| crystal | symmetry | case | method | remark | result | observed |
|---|---|---|---|---|---|---|
| Nb12O29 | C2/m | - | r2SCAN | the magnetic order is undecided | total magnetic moment per atom 0.03 μ_B/atom | - |
| La7Ni3 | #186 | gap: HSE06, wavelength: 365, period: 100, width: 30, height: 150 | PBEsol, with independent particles | - | index of refraction of the film at 365 nm 1.89; 365 nm k value of the film 3.07 | - |
| PbTb2Te | #141 | - | HSE06 | 4f moments left out | total magnetic moment per atom 0.00 μ_B/atom | - |
| MnCu3 | Pm-3m | (211) surface | r2SCAN | - | surface formation energy 1.65 J/m^2 | - |
| CdMg2S4Zn | #31 | temperature: 600, bands: hse06, doping: 21 | Boltzmann transport at a constant relaxation time (r2SCAN's bands fitted to HSE06's, with spin-orbit coupling) | - | doping-optimized n-type power factor at 600 K for a 10 fs scattering time 5.5 μW/(cm K²); n-type PF_max (best axis, 600 K, τ = 10 fs) 5.9 μW/(cm K²); ratio of the maximum n-type power factor along the best axis to the worst-axis power factor at the same carrier concentration and 600 K 1.2; thermoelectric power for 10²¹ holes/cm³ at 600 K assuming a constant relaxation time 147.4 μV K⁻¹; hole transport effective mass at 600 K and a carrier density of 10²¹ cm⁻³ 1.83 m0; N_v*K* at 600 K for a hole density of 10²¹ cm⁻³ 2.1 | - |
| Ta4GeC2 | Cmcm | - | Ziman's formula (on r2SCAN's electron-phonon coupling, with PBEsol's spin-orbit correction) | - | temperature coefficient of the phonon-limited resistivity at 300 K (r2SCAN, with any spin-orbit correction) 0.381 % per K | - |
| BeP2 | #15 | - | derived from AMSET without the carriers' screening of phonons (r2SCAN's bands fitted to HSE06's, with spin-orbit coupling), and from the phonons' Boltzmann equation (r2SCAN+rVV10) | - | p-type zT_max at 600 K with κ_lat extrapolated from 300 K 0.072 | - |
| Al2GaTi | #139 | (112)-oriented surface | r2SCAN | - | work function 4.15 eV | - |
| Ag2Se | #62 | - | HSE06 | - | calculated lowest direct bandgap 0.37 eV | Ag2Se (P212121): band gap 0.07 eV (approximate) |
| α-MnMoO4 | C2/m | temperature: 300 | Boltzmann equation in PET-OMat, on a structure that the potential relaxed and DFT didn't | without scattering by spins | average lattice thermal conductivity at 300 K from the Boltzmann transport equation with a machine-learned potential 1.34 W/(m K); κ_L along the highest-κ_L direction (BTE, MLIP, 300 K) 1.45 W/(m K); smallest eigenvalue of κ_lat (ML potential, phonon BTE, T = 300 K) 1.26 W/(m K); κ_ph anisotropy ratio (max/min, 300 K, MLFF + BTE) 1.15; average isotopically pure lattice thermal conductivity at 300 K (BTE, machine-learning potential) 1.34 W/(m K); a-axis lattice thermal conductivity at 300 K (BTE, machine-learned potential) 1.37 W/(m K) | - |
| OTi3Zn | #127 | (100)-oriented surface | PBEsol | - | work function 2.90 eV | - |
| KNa2PS4 | #114 | - | r2SCAN | - | bulk modulus 24 GPa | - |
| BaNbO6SiSr | #216 | - | PBEsol | - | formation energy per atom -2.85 eV atom⁻¹ | - |
| Al2Ge2O7 | #15 | - | r2SCANh, of the electrons alone, at long wavelengths | - | optical anisotropy Δn 0.021; n 1.696 | - |
| C3Ta2Ti2 | #12 | - | Eliashberg theory (on r2SCAN's linear response, with PBEsol's spin-orbit correction) | - | linear specific heat coefficient γ_el (r2SCAN, incl. any SOC correction) 4.45 mJ/(mol K²); T_c (anisotropic Eliashberg, r2SCAN, any SOC correction included) 0.0 K; λ_e-ph 0.20; isotropic Eliashberg T_c 0.0 K; λ⟨ω²⟩ (r2SCAN, with any SOC correction) 446 meV²; ω_log (r2SCAN, with any SOC correction) 32.5 meV | - |
| O2TeY2 | #139 | (001)-oriented surface | r2SCAN | - | surface formation energy 0.70 J/m^2 | - |
| Al2BaS2Se2 | #66 | - | r2SCAN+rVV10 | - | total magnetic moment per atom 0.00 μ_B/atom | - |
| OZnZr3 | #63 | - | isotropic Eliashberg theory in r2SCAN | - | isotropic Eliashberg T_c 1.3 K | - |
| Ba4P4Si | #218 | - | r2SCAN | - | lattice thermal conductivity along the a axis at 600 K from the Boltzmann transport equation with r2SCAN 1.19 W/(m K); phonon thermal conductivity along b at 600 K from r²SCAN Boltzmann transport calculations 1.19 W/(m K); κ_L,c(600 K) from DFT (r2SCAN) + phonon BTE 1.19 W/(m K); MFP below which phonons contribute 50% of κ_lat at 600 K (r²SCAN, BTE) 46.5 nm; Tr(κ_L)/3 of the isotopically pure material at 600 K (BTE, r2SCAN functional) 1.19 W/(m K); four-phonon scattering rate of heat-carrying phonons normalized to their total rate at 600 K (Boltzmann equation, r2SCAN functional) 9.0 % | - |
| BaMgO2 | #152 | - | B3LYP | - | calculated lowest direct bandgap 5.18 eV; calculated E_g (with SOC) 5.08 eV; calculated density 4.63 g cm⁻³; E_compound − E_competing phases 21 meV per atom | - |
| N4YZr3 | #166 | (01-15)-oriented surface | r2SCAN | - | surface formation energy 1.84 J/m^2 | - |
| Hg3MgS4 | #215 | - | Boltzmann equation in r2SCAN | - | off-diagonal share of the lattice thermal conductivity at 300 K from r2SCAN Boltzmann transport 27.14 %; lattice thermal conductivity anisotropy ratio κ_max/κ_min at 300 K (BTE, r2SCAN) 1.00; lowest directional κ_L at 300 K (r2SCAN, phonon BTE) 0.63 W/(m K); average frequency-normalised phonon linewidth at 300 K (Boltzmann transport, r2SCAN) 7.23 %; isotropic average of the lattice thermal conductivity at 300 K at the r2SCAN level 0.635 W/(m K) | - |
| Al2(C8H22N2)(PO4)2F2 | #2 | - | r2SCAN+D4 | - | formation energy per atom -1.05 eV atom⁻¹ | - |
| hexagonal O2SY2 | - | - | HSE06 | - | formation energy per atom -3.38 eV atom⁻¹ | - |